Simulation summary

## NbAuGa (space group P63/mmc)
PBEsol results
enthalpy of formation: -0.24 eV atom⁻¹

## rhombohedral Al2 Co1 Pt1 (space group R3)
LDA results
remark: doubtful: it includes the strain energy of another functional's geometry
enthalpy of formation: -0.77 eV atom⁻¹

## trigonal Sn3 Ta1 Te8 (space group P-3m1)
OFR2 results
remark: doubtful: it includes the strain energy of another functional's geometry
enthalpy of formation: -0.15 eV atom⁻¹

## trigonal Ag1 F6 Ga1 Sn1 (space group P3)
rev-vdW-DF2 results
enthalpy of formation: -2.20 eV atom⁻¹

## tetragonal H4 Mg1 Rb2 (space group I4/mmm)
RPA@r2SCAN results
remark: doubtful: it includes the strain energy of another functional's geometry
enthalpy of formation: -0.34 eV atom⁻¹

## trigonal Hf1 S7 Sn3 Te1 (space group P3m1)
SOGGA results
remark: doubtful: it includes the strain energy of another functional's geometry
enthalpy of formation: -0.66 eV atom⁻¹

## RuRh2Al3 (space group P4/mmm)
PBEsol results
enthalpy of formation: -0.97 eV atom⁻¹

## FeRu5Si4 (space group P4/mmm)
r2SCAN+rVV10 results
remark: not the ground state
enthalpy of formation: -0.56 eV atom⁻¹

## tetragonal Na1 S2 Sb1 (space group P4/mmm)
WC results
enthalpy of formation: -0.60 eV atom⁻¹

## monoclinic Pt4 Se5 Te3 (space group Pm)
MS-B86bl results
remark: doubtful: it includes the strain energy of another functional's geometry
enthalpy of formation: -0.29 eV atom⁻¹

## orthorhombic C1 N1 Ta1 Ti3 (space group Amm2)
r²SCAN results
remark: doubtful: it includes the strain energy of another functional's geometry
enthalpy of formation: -1.08 eV atom⁻¹

## monoclinic C4 Pb1 Si4 Sn1 (space group Cm)
LDA results
remark: doubtful: it includes the strain energy of another functional's geometry
enthalpy of formation: 0.45 eV atom⁻¹

## Al5As3Se3 (space group Pmm2)
HSE06 results
enthalpy of formation: -0.80 eV atom⁻¹

## triclinic Hf1 Pt1 Se4 (space group P1)
MACE-MPA-0+D3(BJ) (machine-learned potential) results
enthalpy of formation: -0.79 eV atom⁻¹

## orthorhombic Cu1 In1 Se2 (space group Ima2), ordered C2 structure
r²SCAN results
enthalpy of formation: -0.53 eV atom⁻¹
expt.: Cu1 In1 Se2 (I-42d): formation enthalpy = -200 kJ/mol

## In6AlGaSb8 (space group Amm2)
PBEsol results
enthalpy of formation: -0.08 eV atom⁻¹

## Al3BN2Sb2 (space group Pm)
BEEF-vdW results
remark: doubtful: it includes the strain energy of another functional's geometry
enthalpy of formation: -0.23 eV atom⁻¹

## rhombohedral Au2 Ga3 Zn3 (space group R32)
HSE06 results
enthalpy of formation: -0.15 eV atom⁻¹

## tetragonal Au1 Cl4 Ga1 (space group I-4)
PBEsol results
enthalpy of formation: -0.75 eV atom⁻¹

## RaAs2O6 (space group P-31m)
SCAN results
enthalpy of formation: -1.95 eV atom⁻¹

## tetragonal scheelite BiVO4 (space group I41/a)
MS-PBEl results
remark: doubtful: it includes the strain energy of another functional's geometry
enthalpy of formation: -1.84 eV atom⁻¹

## La4WAs2Te (space group P2/m)
PBEsol results
enthalpy of formation: -0.66 eV atom⁻¹

## monoclinic Ga2 N1 P1 (space group Cm)
PBEsol results
enthalpy of formation: -0.34 eV atom⁻¹

## PtSiGe (space group Imma)
r²SCAN results
enthalpy of formation: -0.35 eV atom⁻¹